Simulation summary

We ran DD-PBE0 on HSE06 geometries on a cadmium atom occupying a gallium lattice site complexed with a missing nitrogen atom (Cd(Ga)–v(N)) in wurtzite gallium nitride (charge +1, spin 1/2, about Cs symmetry, nucleus: Ga with 4 N at 1.93 to 1.98 Å, 5.45 Å from the atom with the most spin, mean of 2 alike) (remark: this charge is never the stable one) and found that its quadrupole coupling eQVzz/h of ⁶⁹Ga is 10.6 MHz and its net spin on the atom (in its Voronoi cell) is 0.004 electrons. We ran DFT-HSE06 on a titanium atom occupying a gallium lattice site complexed with a native oxygen interstitial (Ti(Ga)–Oᵢ) in monoclinic gallium oxide (charge 0, spin 1/2, on the Ga site with 6 O at a mean 2.00 Å, about C1 symmetry, nucleus: Ga with 6 O at 1.88 to 2.14 Å, 3.35 Å from the atom with the most spin) (remark: this charge is never the stable one) and found that its quadrupole coupling eQVzz/h of ⁶⁹Ga is -20.1 MHz, its field-gradient asymmetry η is 0.43, its net spin on the atom (in its Voronoi cell) is -0.001 electrons, its net s spin on the atom (in its PAW sphere) is -0.002 electrons, its net p spin on the atom (in its PAW sphere) is -0.001 electrons and its net d spin on the atom (in its PAW sphere) is 0.001 electrons.